First-principles data

Formula & Symmetry & Method & Result \\
\hline
monoclinic La4Bi2SbTe & P2/m & r²SCAN+rVV10 & interband ε2 (0.5 eV) 1.2; interband ε2 (0.75 eV) 0.37; interband ε2 (1 eV) 0.40; interband ε2 (1.25 eV) 2.7; interband ε2 (1.5 eV) 5.9; interband ε2 (2 eV) 9.3 \\
monoclinic CaLa2Ni4Al2 & C2/m & r²SCAN & interband ε2 (0.5 eV) 77; interband ε2 (0.75 eV) 50; interband ε2 (1 eV) 34; interband ε2 (1.25 eV) 24; interband ε2 (1.5 eV) 20; interband ε2 (2 eV) 18 \\
monoclinic IrGeAs & P21/c & r²SCAN & interband ε2 (0.5 eV) 0.23; interband ε2 (0.75 eV) 3.5; interband ε2 (1 eV) 10; interband ε2 (1.25 eV) 8.9; interband ε2 (1.5 eV) 7.8; interband ε2 (2 eV) 10 \\
HfNbGa2 & Amm2 & r²SCAN & interband ε2 (3 eV) 13; interband ε2 (5 eV) 10 \\
rhombohedral Gd3Ag2Al7 & R-3m & r²SCAN & interband ε2 (0.5 eV) 39; interband ε2 (0.75 eV) 29; interband ε2 (1 eV) 32; interband ε2 (1.25 eV) 34; interband ε2 (1.5 eV) 31; interband ε2 (2 eV) 26 \\
monoclinic TlSn2Cl6 & C2/m & r²SCAN+rVV10 & interband ε2 (0.5 eV) 0.00; interband ε2 (0.75 eV) 0.00; interband ε2 (1 eV) 0.00; interband ε2 (1.25 eV) 0.05; interband ε2 (1.5 eV) 0.22; interband ε2 (2 eV) 0.04 \\
hexagonal HfZrAs & P-62m & r²SCAN & interband ε2 (3 eV) 9.1; interband ε2 (5 eV) 9.8 \\
La2PdAl4Ge2 & I4/mmm & r²SCAN & interband ε2 (3 eV) 19; interband ε2 (5 eV) 9.1 \\
monoclinic Y3Pd4In2 & C2/m & r²SCAN & interband ε2 (0.5 eV) 88; interband ε2 (0.75 eV) 56; interband ε2 (1 eV) 32; interband ε2 (1.25 eV) 22; interband ε2 (1.5 eV) 15; interband ε2 (2 eV) 11 \\
orthorhombic NbNiTeSe & Pmna & r²SCAN+rVV10 & interband ε2 (3 eV) 12; interband ε2 (5 eV) 7.4 \\
tetragonal HfTiNbPt & P4mm & r²SCAN & interband ε2 (0.5 eV) 78; interband ε2 (0.75 eV) 62; interband ε2 (1 eV) 45; interband ε2 (1.25 eV) 34; interband ε2 (1.5 eV) 31; interband ε2 (2 eV) 24 \\
monoclinic Ti2GaAl6 & C2/m & r²SCAN & interband ε2 (3 eV) 21; interband ε2 (5 eV) 13 \\
orthorhombic ZrNi2Cu & Pmmn & r²SCAN & interband ε2 (3 eV) 15; interband ε2 (5 eV) 9.7 \\
tetragonal YAu2ZnGa & I-4m2 & r²SCAN & interband ε2 (0.5 eV) 90; interband ε2 (0.75 eV) 36; interband ε2 (1 eV) 19; interband ε2 (1.25 eV) 13; interband ε2 (1.5 eV) 13; interband ε2 (2 eV) 11 \\
orthorhombic Ca2Pt5Ag5 & Pmmm & r²SCAN & interband ε2 (0.5 eV) 25; interband ε2 (0.75 eV) 19; interband ε2 (1 eV) 25; interband ε2 (1.25 eV) 29; interband ε2 (1.5 eV) 28; interband ε2 (2 eV) 20 \\
Zr2Al5Si & Pbam & r²SCAN & interband ε2 (0.5 eV) 122; interband ε2 (0.75 eV) 73; interband ε2 (1 eV) 40; interband ε2 (1.25 eV) 25; interband ε2 (1.5 eV) 18; interband ε2 (2 eV) 13 \\
Cu6Zn2Sn & C2/m & r²SCAN & interband ε2 (0.5 eV) 61; interband ε2 (0.75 eV) 26; interband ε2 (1 eV) 29; interband ε2 (1.25 eV) 23; interband ε2 (1.5 eV) 18; interband ε2 (2 eV) 14 \\
rhombohedral Sc8AsP3Se4 & R-3m & r²SCAN & interband ε2 (0.5 eV) 4.1; interband ε2 (0.75 eV) 1.7; interband ε2 (1 eV) 3.1; interband ε2 (1.25 eV) 6.6; interband ε2 (1.5 eV) 3.9; interband ε2 (2 eV) 5.3 \\
orthorhombic MgAg7Zn2Sb2 & Cmmm & r²SCAN & interband ε2 (3 eV) 11; interband ε2 (5 eV) 4.1 \\
rhombohedral BiCrS2 & R-3m & r²SCAN & interband ε2 (0.5 eV) 0.03; interband ε2 (0.75 eV) 0.00; interband ε2 (1 eV) 1.1; interband ε2 (1.25 eV) 4.7; interband ε2 (1.5 eV) 5.8; interband ε2 (2 eV) 11 \\
B11 TiAg & P4/nmm & r²SCAN & interband ε2 (0.5 eV) 40; interband ε2 (0.75 eV) 28; interband ε2 (1 eV) 26; interband ε2 (1.25 eV) 28; interband ε2 (1.5 eV) 31; interband ε2 (2 eV) 28 \\
orthorhombic SrGaAs & Pnma & r²SCAN+rVV10 & interband ε2 (0.5 eV) 19; interband ε2 (0.75 eV) 12; interband ε2 (1 eV) 6.0; interband ε2 (1.25 eV) 4.3; interband ε2 (1.5 eV) 5.0; interband ε2 (2 eV) 14 \\
orthorhombic Sr2IrIn & Amm2 & r²SCAN & interband ε2 (3 eV) 8.0; interband ε2 (5 eV) 2.2 \\
orthorhombic Ca5Ag6In & Immm & r²SCAN & interband ε2 (0.5 eV) 106; interband ε2 (0.75 eV) 61; interband ε2 (1 eV) 32; interband ε2 (1.25 eV) 20; interband ε2 (1.5 eV) 15; interband ε2 (2 eV) 8.4 \\
SrAuSb & P63/mmc & r²SCAN+rVV10 & interband ε2 (0.5 eV) 12; interband ε2 (0.75 eV) 10; interband ε2 (1 eV) 7.3; interband ε2 (1.25 eV) 6.1; interband ε2 (1.5 eV) 5.7; interband ε2 (2 eV) 24 \\
YNi2AsN & Cmcm & r²SCAN & interband ε2 (0.5 eV) 34; interband ε2 (0.75 eV) 32; interband ε2 (1 eV) 23; interband ε2 (1.25 eV) 18; interband ε2 (1.5 eV) 17; interband ε2 (2 eV) 11 \\
orthorhombic CaAu2Zn5 & Immm & r²SCAN & interband ε2 (0.5 eV) 98; interband ε2 (0.75 eV) 71; interband ε2 (1 eV) 41; interband ε2 (1.25 eV) 29; interband ε2 (1.5 eV) 24; interband ε2 (2 eV) 17 \\
cubic Ca3Ir4Si4 & I-43m & r²SCAN & interband ε2 (0.5 eV) 95; interband ε2 (0.75 eV) 34; interband ε2 (1 eV) 19; interband ε2 (1.25 eV) 24; interband ε2 (1.5 eV) 19; interband ε2 (2 eV) 8.5 \\
Pd2HfGe & Cmcm & r²SCAN & interband ε2 (0.5 eV) 34; interband ε2 (0.75 eV) 20; interband ε2 (1 eV) 9.6; interband ε2 (1.25 eV) 13; interband ε2 (1.5 eV) 23; interband ε2 (2 eV) 19 \\
Bi3Te & Pmm2 & r²SCAN+rVV10 & interband ε2 (3 eV) 3.2; interband ε2 (5 eV) 0.86 \\
orthorhombic PdSb2 & Pnnm & r²SCAN & interband ε2 (0.5 eV) 31; interband ε2 (0.75 eV) 27; interband ε2 (1 eV) 30; interband ε2 (1.25 eV) 26; interband ε2 (1.5 eV) 30; interband ε2 (2 eV) 34 \\
monoclinic Hg2SnS & P21/m & r²SCAN+rVV10 & interband ε2 (0.5 eV) 17; interband ε2 (0.75 eV) 12; interband ε2 (1 eV) 15; interband ε2 (1.25 eV) 13; interband ε2 (1.5 eV) 18; interband ε2 (2 eV) 23 \\